Calculated properties

When the reaction O-H* + HfCl4 → O-HfCl3* + HCl (first ligand exchange) on hydroxylated hexagonal La2O3(0001), with 10.0 OH per nm² (1.20 nm² cell) is calculated with r2SCAN+rVV10 (remark: not checked against measurements), the reaction energy (from the separated reactants to the separated products, at the best site found) is -2.81 eV. We ran optB88-vdW//rev-vdW-DF2 on Ti(C5H5)Cl3(ad) + AlI3(ad) → Ti(C5H5)Cl2(ad) + AlClI3(ad) on Al3Ti(110) (Al-terminated) (remark: this method puts whole depositions too far uphill; a bond is so stretched that an adsorbate may be little more than its pieces) and found that its reaction energy (each species adsorbed separately) is -0.17 eV. We ran rev-vdW-DF2//r2SCAN+rVV10 on the reaction O-H* + (O)2BCl* → (O)3B* + HCl (later ligand exchange; following O-H* + BCl3 → O-BCl2* + HCl and then O-H* + O-BCl2* → (O)2BCl* + HCl; the grafted B is bonded to two O of the surface) on amorphous SiO2 with 4.1 OH groups per square nanometer (in-plane supercell area 1.45 nm²) (remark: not checked against measurements; may be largely strain; one patch of a glass that a learned potential made) and found that its reaction energy (to the separated products) is 1.46 eV, its reaction energy (to the adsorbed products, before desorption) is 1.21 eV and its desorption energy of the gaseous product is 0.24 eV. When the reaction aniline → NHPh* + H* (by N-H scission, with the H going to the surface's O) on (2×1)-O/Mo(110) with 1/2 ML of O at 3-fold sites (in-plane cell area 1.12 nm²) is calculated with rev-vdW-DF2//r2SCAN+rVV10 (remark: not checked against measurements), the reaction energy (from the separated reactants to the adsorbed products, with the surface annealed) is -0.76 eV. We ran rev-vdW-DF2 on SiHF2* → SiF2* + H* on Ir(111) (remark: not checked against measurements) and found that its reaction energy (each species adsorbed separately) is -1.02 eV. We ran r2SCAN+rVV10 on the reaction PCl3 → PCl2* + Cl* on clean Ge(100)-p(2×2) with buckled dimers (in-plane cell area 1.28 nm²) (remark: not checked against measurements) and found that its reaction energy (from the separated reactants to the adsorbed products) is -2.23 eV. When the reaction SiI* → I* + Si* on Si-terminated MnP-type RhSi(011) (axes b < a < c) is calculated with r2SCAN+rVV10//rev-vdW-DF2 (remark: not checked against measurements), the reaction energy (each species adsorbed separately) is -0.31 eV. We ran rev-vdW-DF2//r2SCAN+rVV10 on the reaction Br* + H* → HBr(g) (recombinative desorption) at facing atoms of two dimer rows (Si-Br and Si-H) on otherwise adsorbate-free Si(001)-(2×1) (in-plane supercell area 2.36 nm²) (remark: not checked against measurements; a state with two lone dangling bonds may have a lower, spin-polarized form) and found that its reaction energy (to the separated products) is 2.35 eV. When the reaction Al(CH2CHCH2)(N(CH3)2)2* → Al(CH2CHCH2)(N(CH3)2)* + N(CH3)2* on Al/Rh-terminated RhAl(110) is calculated with RPBE//rev-vdW-DF2 (remark: this method puts whole depositions too far uphill), the reaction energy (each species adsorbed separately) is 0.15 eV. We ran r2SCAN on r2SCAN+rVV10 geometries on the reaction Al-O + NH3 → Al-NH2 + H-O of one molecule with one Al-O bond in Al2O3 with an amorphous structure (for one 1.83 Å Al–O bond chosen for its low-energy transition state, attacked Al coordinated by 5 O, leaving O by 3 Al, Al–O–Al angles 118° and 148° to that bond) (remark: the same calculation in r2SCAN+rVV10 missed its lab check on reaction energies; a learned potential made the glass; other bonds change too; the search is unsure in glasses with a metal; includes a lasting rearrangement of the glass) and found that its reaction energy (from the free gas and the empty glass, negative if favourable) is 0.41 eV. When the reaction AlMe2(OiPr) → AlMe(OiPr)* + Me* (AlMe2(OiPr) = isopropoxodimethylaluminium) at a full inhibitor layer of acetylacetone (enol) (bound by Hacac → C5H7O2* + ½ H2; 2.7 per nm²) on bare W(110) (1.48 nm² cell) is calculated with rev-vdW-DF2//r2SCAN+rVV10 (remark: not checked against measurements), the reaction energy (from the separated reactants to the adsorbed products) is 0.23 eV. When the reaction MoCl5 → MoCl4* + Cl* at a full inhibitor layer of butylphosphonic acid (bound by BuPO3H2 + OH* → PC4H10O3* + H2O; 4.5 per nm²), less one molecule per cell, on hydroxylated monoclinic ZrO2(-111), with 4.5 bridging OH per nm² (1.33 nm² cell) is calculated with HSE06-D3(BJ)//r2SCAN+rVV10 (remark: not checked against measurements; a product has no bond to the surface, and might desorb; a surface atom is drawn up, over an unknown barrier; the reference layer relaxed to a lower form), the reaction energy (from the separated reactants to the adsorbed products) is -1.94 eV. We ran HSE06-D3(BJ)//r2SCAN+rVV10 on the reaction [C4H9S]* + Ti(NMe2)4 → NMe2* + [C4H9S]Ti(NMe2)3 (Ti(NMe2)4 = tetrakis(dimethylamido)titanium) at a full inhibitor layer of butanethiol (bound by BuSH + OH* → C4H9S* + H2O; 2.7 per nm²) on amorphous TiO2 surface bearing 4.1 OH groups per nm² (in-plane cell area 1.46 nm²) (remark: not checked against measurements; one patch of a glass that a learned potential made) and found that its reaction energy (from the separated reactants to the separated products) is 0.38 eV. We ran r2SCAN+rVV10//rev-vdW-DF2 on the surface step SiClI2(ads) → SiClI(ads) + I(ads) on CsCl-structured RuSi(110) with mixed Ru/Si termination (remark: not checked against measurements) and found that its reaction energy (each species adsorbed separately) is 0.07 eV. We ran r2SCAN+rVV10//rev-vdW-DF2 on C2H5* dissociation into CH3* and CH2* on Ru(10-11) (remark: not checked against measurements) and found that its reaction energy (each species adsorbed separately) is -0.63 eV. When the reaction Ti(Cp)* → Ti(cyclo[CCHCHCHCH])* + H* on Si-terminated TiSi(210) (axes b < c < a) is calculated with RPBE//rev-vdW-DF2 (remark: this method puts whole depositions too far uphill), the reaction energy (each species adsorbed separately) is 0.62 eV. When the reaction Co(cyclo[C(CHCH3)CHCHCHCH])(EtCp)* → Co(EtCp)* + cyclo[C(CHCH3)CHCHCHCH]* on Si-terminated CoSi2(111) is calculated with optB88-vdW//rev-vdW-DF2 (remark: this method puts whole depositions too far uphill), the reaction energy (each species adsorbed separately) is -1.27 eV. When the splitting of adsorbed Al(CH3CH(CH2)CH3)3F into surface-bound Al(CH3CH(CH2)CH3)3 and one fluorine adatom on the aluminum-terminated (100) face of RuAl is calculated with rev-vdW-DF2 (remark: this method puts whole depositions too far uphill), the reaction energy (each species adsorbed separately) is 0.49 eV. When the reaction HfCl4 → HfCl3* + Cl* at a full inhibitor layer of acetylacetone (enol) (bound by Hacac → C5H7O2* + ½ H2; 2.7 per nm²) on clean Co(0001) surface (in-plane cell area 1.47 nm²) is calculated with rev-vdW-DF2//r2SCAN+rVV10 (remark: not checked against measurements; the inhibitors move aside, over an unknown barrier), the reaction energy (from the separated reactants to the adsorbed products) is -0.70 eV. We ran rev-vdW-DF2//r2SCAN+rVV10 on the reaction [C4H9O3P]H* + HfCp(NMe2)3 → [C4H9O3P]Hf(C5H5)(NMe2)2* + HNMe2 (HfCp(NMe2)3 = (cyclopentadienyl)tris(dimethylamido)hafnium) at a full inhibitor layer of butylphosphonic acid (bound by BuPO3H2 → PC4H10O3* + ½ H2; 5.4 per nm²), less one molecule per cell, on bare Cu(111) (1.48 nm² cell) (remark: not checked against measurements; the reference layer relaxed to a lower form; the separated products may be too high) and found that its reaction energy (from the separated reactants to the separated products) is 1.32 eV. We ran RPBE//r2SCAN+rVV10 on the etch step *PtF2 + *F → PtF3(g) (the Pt is an adatom, and takes F from the terrace) on Pt(111) with 0.9 F per nm² on its terrace (1.07 nm² cell) (remark: not checked against measurements; its electronic state is in doubt) and found that its reaction energy (to the adsorbed products, before desorption) is -0.51 eV. When the etch step HCl(g) → Cl (on 1 Zn) + H (on 1 O) (HCl splitting its H-Cl bond, starting over Zn and O) on bare wurtzite ZnO(10-10) (1.34 nm² cell) is calculated with HSE06-D3(BJ)//r2SCAN+rVV10 (remark: not checked against measurements), the reaction energy (from the separated reactants to the product) is -2.14 eV and the energy of the same dissociation (from the separated reactants to its lowest product found, which may be bonded otherwise than in the equation) is -2.23 eV. When the reaction O-H* + Mo(NtBu)2(NMe2)2 → O-Mo(NtBu)2(NMe2)* + HNMe2 (Mo(NtBu)2(NMe2)2 = bis(tert-butylimido)bis(dimethylamido)molybdenum) on (0001) surface of β-Si3N4 with 6.0 OH and 6.0 NH groups per square nanometre (in-plane cell area 1.50 nm²) is calculated with optB88-vdW//r2SCAN+rVV10 (remark: not checked against measurements; the slab has a lower form), the reaction energy (from the separated reactants to the adsorbed products) is -1.87 eV, the reaction energy (from the separated reactants to the separated products) is -1.38 eV and the desorption energy of the gaseous product is 0.49 eV. When the reaction Al(acac)(CH3)* → Al(acac)* + CH3* on Al-terminated θ-CuAl2(001) precovered with 10.9 O per nm² (1.46 nm² cell, acac: acetylacetonate) is calculated with r2SCAN+rVV10//rev-vdW-DF2 (remark: this method puts whole depositions too far uphill; the surface itself rearranges; the layer rearranges into a lower form than its reference; an adsorbed state may be short-lived; the layer has a lower arrangement that the search missed; may include a further rebuilding of the surface), the reaction energy (each species adsorbed separately) is -0.51 eV. When the elementary step MoF2(ads) + H(ads) → MoF(ads) + HF(ads) on the Si-terminated (110) surface of Mo3Si is calculated with rev-vdW-DF2 (remark: this method puts whole depositions too far uphill), the reaction energy (each species adsorbed separately) is 0.54 eV. We ran RPBE//rev-vdW-DF2 on CH3C(C)CH2(ads) → CH3CC(ads) + CH2(ads) on Al3Ta(110) with Al termination (remark: not checked against measurements) and found that its reaction energy (each species adsorbed separately) is 0.28 eV. We ran r2SCAN+rVV10 on the reaction WF6 → WF5* + F* on amorphous HfO2 with 6.7 OH per nm² (1.19 nm² cell) (remark: not checked against measurements; one patch of a glass that a learned potential made; other bonds change too) and found that its reaction energy (from the separated reactants to the adsorbed products, with the surface annealed) is -2.06 eV. When CH3CO* → CH3C* + O* on Rh(111) is calculated with RPBE//rev-vdW-DF2 (remark: not checked against measurements), the reaction energy (each species adsorbed separately) is -0.18 eV. When the reaction CH3NC(CH3)NCH* → CH3NC(CH3)NC* + H* on Ni(111) is calculated with optB88-vdW//rev-vdW-DF2 (remark: not checked against measurements), the reaction energy (each species adsorbed separately) is -0.38 eV. We ran rev-vdW-DF2//r2SCAN+rVV10 on the reaction SiH2(g) → SiH2* (addition to dangling bonds; the Si atom bridges the two sites) at the two atoms of one dimer (bare Ge and bare Ge) on Cl-terminated Si(001)-(2×1) except at the reaction site (in-plane supercell area 2.36 nm²) (remark: not checked against measurements; a structure isn't fully relaxed) and found that its reaction energy (from the separated reactants to the product) is -3.06 eV. When the elementary step C2H2* → CHC* + H* at the Co/Si-terminated (100) surface of CoSi is calculated with RPBE//rev-vdW-DF2 (remark: not checked against measurements), the reaction energy (each species adsorbed separately) is 0.45 eV. We ran optB88-vdW//rev-vdW-DF2 on the dissociation of adsorbed CH3NCH2 into adsorbed CH2NCH2 and H on Mo/Si-terminated tetragonal MoSi2(110) (remark: not checked against measurements) and found that its reaction energy (each species adsorbed separately) is 0.51 eV.